Crystal & Space group & System & Method & Remark & Result & lab value \\
\hline
bare MgO(100) surface & - & surface O atom (bonded to 5 Mg, and to W of the adsorbate; 0.3 Å above the adsorbate-free surface's top heavy atom) beside the adsorbed product of the step WF6 → WF5* + F*, coverage 0.71 per nm² & HSE06 ΔSCF on r2SCAN+rVV10 geometries & its lab check passed, but had no case like this; the product may have lower forms & core-level O 1s binding energy (from the vacuum level of the adsorbate-free surface, calibrated to one measured line) 534.23 eV; core-level O 1s binding-energy shift (relative to the substrate's own line) 0.53 eV & - \\
amorphous indium-gallium oxide (3:1 In:Ga) & - & O atom (bonded to 4 In; 3.70 Å from the defect) at an O vacancy holding one H (charge +1; as H on metal; the missing O was bonded to 3 In and 1 Ga; nearest metals In at 2.1 Å, Ga at 2.2 Å, In at 2.2 Å, In at 2.5 Å and In at 3.4 Å) & HSE06 on r2SCAN geometries & such values missed their lab check; a learned potential made the glass & quadrupole coupling C_Q of ¹⁷O -1.80 MHz & - \\
amorphous 2:3:1 indium-gallium-zinc oxide & - & O atom (bonded to 3 In and 1 Zn; 3.19 Å from the defect) at an O vacancy (charge 0; the missing O was bonded to 2 In and 2 Ga; nearest metals Ga at 1.7 Å, In at 1.9 Å, Ga at 2.6 Å, In at 2.7 Å and Ga at 3.6 Å) & HSE06 on r2SCAN geometries & such values missed their lab check; a learned potential made the glass & quadrupole coupling C_Q of ¹⁷O -2.50 MHz & - \\
In2O3 with an amorphous structure & - & O atom (of those within 4 Å) whose 1s level changes most at an O vacancy holding one H (charge -1; with two electrons trapped on metals) & LAK ΔSCF on r2SCAN geometries & not checked against measurements; a learned potential made the glass; most sites may ionize in a larger cell; some sites aren't minima in HSE06; some sites include a lasting rearrangement of the glass; most sites are probably less stable than at charge +1 & scatter (1σ) of the core-level O 1s binding-energy shift (over 9 sites) 0.44 eV & - \\
transition state of the gas-phase protolysis ScCp2Cl + HI → ScCpClI + CpH & - & singlet path & ωB97X-D3(BJ) & - & Sc-C distance (breaking bond) 2.49 Å; Sc-C Mayer bond order (breaking bond) 1.52; H-I distance (breaking bond) 1.79 Å; H-I Mayer bond order (breaking bond) 0.59; Sc-I distance (forming bond) 2.95 Å; Sc-I Mayer bond order (forming bond) 0.51 & - \\
clean anatase TiO2(101) surface & - & surface Ti atom (bonded to 5 O, and to N of the adsorbate; 0.7 Å below the adsorbate-free surface's top heavy atom) beside intact adsorbed benzotriazole, coverage 0.86 per nm² & r2SCAN on r2SCAN+rVV10 geometries & less sure, as electrons probably drifted into a level that the hole pulls down & Bader charge of Ti (with the core hole, counting its charge) 2.09 e & - \\
fluorinated (-111) surface of monoclinic HfO2 with 18.3 F atoms per nm² & - & O atom (bonded to C, and to Hf of the surface) of intact adsorbed W(CO)6, coverage 0.76 per nm² & HSE06 ΔSCF on r2SCAN+rVV10 geometries & its lab check passed, but had no case like this; the surface is metastable, as it has a lower form; a bond of the surface opens & core-level O 1s binding energy (from the vacuum level of the adsorbate-free surface, calibrated to one measured line) 539.67 eV; core-level O 1s binding-energy shift (relative to the substrate's own line) 1.72 eV & - \\
Zn-substituted BaZrO3 perovskite (1 Zn replacing Zr, 1 O vacancy, 8-f.u. cell) & - & lowest arrangement found, stress-free, space group Cm & r2SCAN+rVV10 & not checked against measurements; its symmetry isn't settled & effective coordination number of Zr 5.8; largest displacement of Zr from its ideal site 0.18 Å; mean bond length of Zn 2.075 Å; shortest bond of Zn 2.013 Å; effective coordination number of Zn 5; largest displacement of Zn from its ideal site 0.09 Å & - \\
GaP & - & Si-vacancy pair (Si(Ga)–V(Ga)), charge +1, spin 3/2, about Cs symmetry & hybrid DFT (HSE06) & such values missed their lab check; the ground state is unsure; not corrected for spin contamination; values under 150 MHz may be the supercell's & zero-field splitting D (spin-spin part only) 375 MHz; size of the zero-field splitting E (spin-spin part only) 12 MHz & - \\
MoO2Br2 on the (110) surface of molybdenum precovered with 23.2 boron atoms per nm² & - & 1.12 nm² cell & rev-vdW-DF2 & a ligand has nearly left the adsorbed molecule & shortest bond from adsorbate Mo to surface B 2.29 Å; shortest bond from adsorbate O to surface B 1.46 Å; longest Mo-Br bond length within the adsorbate 2.53 Å; longest Mo-O bond length within the adsorbate 2.19 Å & - \\
amorphous SiO2 surface with OH at an areal density of 4.1 nm⁻² & - & Hf atom (bonded to 4 O, and to O of the surface) of intact adsorbed Hf(OEt)4, coverage 0.34 per nm² & r2SCAN ΔSCF on r2SCAN+rVV10 geometries & not checked against measurements; one small patch, and a learned potential made the glass; the surface is metastable, as it has a lower form; at best metastable, as a reacted form is lower; less sure for a transition metal in a compound & core-level Hf 4f7/2 binding-energy shift (relative to Hf bonded to 4 O in gaseous Hf(OEt)4) 0.36 eV; initial-state part of the Hf 4f7/2 shift (relative to Hf bonded to 4 O in gaseous Hf(OEt)4) 0.93 eV; final-state (screening) part of the Hf 4f7/2 shift (relative to Hf bonded to 4 O in gaseous Hf(OEt)4) -0.57 eV & - \\
the reactant complex of the gas-phase protolysis Nb(N(CH3)2)5 + N2H4 → Nb(N(CH3)2)4(NH2NH) + HN(CH3)2 & - & singlet & PBE0-D3(BJ)//ωB97X-D3(BJ) & not checked against measurements & enthalpy at 298 K relative to the separated reactants -37.0 kJ/mol & - \\
Hf(CH3NCH2)(N(CH3)2)3 adsorbed on Si-terminated HfSi(210) (axes b < c < a) & - & - & RPBE//rev-vdW-DF2 & the same calculation in rev-vdW-DF2 missed its lab check & formation energy (against Hf(s), CH4(g), NH3(g) and H2(g)) 7.78 eV & - \\
reaction Rh(acac)(cod)* → Rh(acac)* + cod* on Rh(211) precovered with 1.1 acac per nm² & - & 1.78 nm² cell, acac: acetylacetonate, cod: 1,5-cyclooctadiene & harmonic transition-state theory on optB88-vdW//rev-vdW-DF2 & the same calculation in rev-vdW-DF2 missed its lab check on clean surfaces' barriers; the barrier may be far too high, as the path may not begin at the reactant's lowest pose; close to its periodic image, so may depend on the cell's size; DFT didn't follow the whole path; may be too fast, as any rise to the separated fragments isn't counted & log10 of the forward rate constant in s⁻¹ (200 °C) 2.5; log10 of the forward rate constant in s⁻¹ (300 °C) 4.4; log10 of the forward rate constant in s⁻¹ (400 °C) 5.8; log10 of the reaction probability per collision from the gas (300 °C, if the layer doesn't block it) 0.0 & - \\
Co & Fm-3m, No. 225 & (100) face, unreconstructed & RPBE on rescaled PBEsol geometries & not checked against measurements & work function 4.36 eV & Co (fcc, Fm-3m): work function 5 eV \\
cleavage of the Ge–H bond in the Ge(SiH3)3–H cluster model of SiGe by NH2O⁻ in aqueous solution & - & 3 further explicit waters, etchant at 1 mol/L, associative path & ωB97M-V/SMD//B3LYP-D4 & this method missed its lab check & Gibbs energy of the reactant complex relative to the separated reactants (25 °C) 26.5 kJ/mol; Gibbs energy of the first transition state relative to the separated reactants (Ge-O forms, 25 °C) 87.1 kJ/mol; Gibbs energy of the intermediate relative to the separated reactants (adduct, 25 °C) 77.9 kJ/mol; Gibbs energy of the second transition state relative to the separated reactants (Ge-H breaks and H transfer, 25 °C) 126.0 kJ/mol; Gibbs energy of the product complex relative to the separated reactants (25 °C) 39.2 kJ/mol & - \\
amorphous 5:1:6 indium-gallium-zinc oxide & - & O atom (bonded to 2 In and 2 Zn; 3.37 Å from the defect) at an O vacancy with one H 2.0 Å away (charge -1; as H on metal; the missing O was bonded to 1 In, 1 Ga and 1 Zn; the metals nearest to the vacant site are Zn at 1.6 Å, Ga at 1.7 Å, In at 2.3 Å, Zn at 3.4 Å and In at 3.4 Å) & DFT (r2SCAN) & not checked against measurements; a learned potential made the glass; it may ionize in a larger cell; metals trap two of the electrons, and in HSE06 such forms are almost never as stable as charge +1; without the cell's charged background, about 0.2 eV higher per unit of positive charge; with the core hole its sign may differ & initial-state O 1s binding-energy shift (relative to its element's mean in the defect-free film) 0.36 eV; initial-state O 1s binding-energy shift (relative to the same atom without the defect) -0.03 eV & - \\
the reaction Ru(CH2CHCHCH2)(PhEt)* → Ru(CH2CHCHCH)(PhEt)* + H* on Ru(0001) precovered with 10.1 H per nm² & - & 1.59 nm² cell, PhEt: ethylbenzene & optB88-vdW//rev-vdW-DF2 & the same calculation in rev-vdW-DF2 missed its lab check on clean surfaces' barriers; an adsorbate's ring lies on the surface, and has nearly left its metal; the search may have missed a lower arrangement of the layer & activation barrier from the adsorbed reactant 0.74 eV & - \\
an O dangling bond (backed by one Ge) with added H near the interface of GeO2 on Ge(110) & - & 1.6 Å into the amorphous GeO2 from interface 1 & DFT (r2SCAN) & one site in one model; shallow levels aren't counted; a lower structure may be missing & stable charge across the gap of Ge 0.00 e & - \\
one zirconium atom incorporated on the titanium sublattice of TiSi at 5.1 Å below the Si/Ti-terminated (210) face & - & axes b < c < a & rev-vdW-DF2 & this method missed its lab check on pure metals & substitution energy (Zr taken from solid Zr, Ti returned to solid Ti) -0.03 eV & - \\
ZrO2 with the monoclinic P21/c structure and dual cation substitution by Si (3.12%) and Ti (3.12%) & - & stress-free, one quasi-random Zr30SiTiO64 cell & hybrid DFT (HSE06) & not checked against measurements & mean optical permittivity 4.49 & - \\
2H-MoS2 (P63/mmc) with a substitutional Sb_S density of 3.7×10²⁰ cm⁻³ (1% of the S sublattice) & - & bulk layered crystal, periodic array of neutral dopants, at the undoped r2SCAN+rVV10 lattice, no spin-orbit coupling & r2SCAN on r2SCAN+rVV10 geometries & the same calculation in HSE06 missed its lab check & computed change in the band gap on doping (between the host-like band edges) -0.037 eV & - \\
bare Pt(111) & - & ordered monolayer of the amine C10H6F17N (R-NH2 → RNH2*, R = 1H,1H,2H,2H-perfluorodecyl), 3.75 molecules per nm², 1 per cell & rev-vdW-DF2 & this kind of calculation missed its lab check & monolayer thickness (from the uncoated surface's top atom to the molecules', not counting H) 14.2 Å & - \\
Li atom occupying an Ti site in amorphous Ru50Ti50 & - & mean over sites & RPBE on r2SCAN geometries & not checked against measurements; a learned potential made the glass; only 1 site gave a value; sites were chosen for an easy hop of the host's atom & binding energy to a neighbouring Ti vacancy (positive if they attract) -0.08 eV; barrier to hop into a neighbouring Ti vacancy 0.54 eV & - \\
hafnon (HfSiO4) & - & Ti-vacancy pair (Ti(Hf)–V(Hf)), charge -1, spin 1/2, about C1 symmetry, nucleus: Si with 4 O at 1.61 to 1.69 Å, 1.69 Å from the atom with the most spin & DD-PBE0 on HSE06 geometries & this charge is never the stable one; the isotropic part lacks core polarization & isotropic ²⁹Si hyperfine coupling a 32.9 MHz; axial ²⁹Si hyperfine coupling b (A∥ = a + 2b) -1.06 MHz & - \\
gaseous SnF2Cl & - & name: chlorodifluorotin & binary-encounter-Bethe (BEB) theory on G0W0 levels//ωB97X-D3(BJ) & not checked against measurements & total electron-impact ionization cross section at 12 eV 0.0657 Å²; total electron-impact ionization cross section at 15 eV 0.664 Å²; total electron-impact ionization cross section at 20 eV 2.59 Å²; total electron-impact ionization cross section at 30 eV 5.44 Å²; total electron-impact ionization cross section at 50 eV 8.00 Å²; total electron-impact ionization cross section at 70 eV 8.74 Å² & - \\
amorphous In-Ga-Zn oxide (In:Ga:Zn = 1:1:4) & - & O atom (bonded to 2 In and 2 Zn; 2.57 Å from the defect) at an O vacancy holding two H (charge 0; as two H on metals; the missing O was bonded to 1 In, 1 Ga and 2 Zn; nearest metals Ga at 1.8 Å, Zn at 2.1 Å, In at 2.4 Å, Zn at 2.6 Å and Ga at 3.3 Å) & HSE06 on r2SCAN geometries & such values missed their lab check; a learned potential made the glass & quadrupole coupling C_Q of ¹⁷O -0.85 MHz & - \\
gaseous SiBr3 & - & name: tribromosilyl radical & G0W0@ωB97X-D3(BJ)//ωB97X-D3(BJ) & not checked against measurements & binding energy of occupied level 1 (counted from the highest, with levels of like energy grouped) 8.9 eV; binding energy of occupied level 2 (counted from the highest, with levels of like energy grouped) 10.9 eV; binding energy of occupied level 3 (counted from the highest, with levels of like energy grouped) 11.2 eV; binding energy of occupied level 4 (counted from the highest, with levels of like energy grouped) 11.8 eV; binding energy of occupied level 5 (counted from the highest, with levels of like energy grouped) 12.3 eV; binding energy of occupied level 6 (counted from the highest, with levels of like energy grouped) 12.8 eV & - \\
C_i near the SiO2/4H-SiC(1-100) interface & - & 1.1 Å into the amorphous SiO2 from interface 1, bonded to 1 C + 1 O at charge +2, bonded to 1 O at charge -2 & hybrid DFT (HSE06) & one site in one model; includes a wider rearrangement of the stack; its rebonding leaves an atom further out short of a bond; this method missed its lab check & vertical level above valence band of 4H-SiC (charge 0 to -1) 3.69 eV; relaxation energy after the vertical transition (charge 0 to -1) 0.92 eV; vertical level above valence band of 4H-SiC (charge -1 to 0) 1.26 eV; relaxation energy after the vertical transition (charge -1 to 0) 1.52 eV; mass-weighted displacement ΔQ between the charge states (0/-1) 2.0 amu^½ Å & - \\
Hf0.5Zr0.5O2 in the antipolar Pbca structure, dual-substituted on the cation sublattice with 6.25% La and 6.25% P & - & stress-free, one quasi-random Hf14Zr14La2P2O64 cell & r2SCAN+rVV10 & - & effective coordination number of P 4.0; mean bond length of P 1.555 Å; effective coordination number of O 3.0; mean bond length of O 2.064 Å & - \\
Al3Sc & Pm-3m, No. 221 & random substitution of aluminum by magnesium, 2.9 per 100 lattice sites, or 4% of the Al sites & DFT (PBEsol) & - & density 3.06 g/cm³; volume change from the perfect crystal with as many sites (uncertain by 0.5 points or more) 0.7 % & - \\
the aqueous cleavage of the Si-O bond of Si(CH3)(OH)2-OSi(OH)3 (a cluster model of a low-k organosilicate) by HF with H3PO4 & - & 3 further explicit waters, etchant at 1 mol/L, its parts already together, associative path & r2SCAN-D4/SMD//B3LYP-D4 & this method missed its lab check; the change with temperature is unreliable & log10 of the Eyring rate per bond in s⁻¹ (80 °C, 1 mol/L of preassociated etchant) 3.0; log10 of the Eyring rate per bond in s⁻¹ (160 °C, 1 mol/L of preassociated etchant) 2.4 & - \\